Calculated properties

copper magnesium indium sulfide (CuMg<sub>2</sub>InS<sub>4</sub>) [Pmn2<sub>1</sub>, no. 31], (120) slab; r²SCAN; E<sub>surf</sub> 0.56 J m⁻²
scandium niobium boride (ScNbB<sub>3</sub>) [Cmcm, no. 63], (151) slab; r²SCAN; E<sub>surf</sub> 2.88 J m⁻²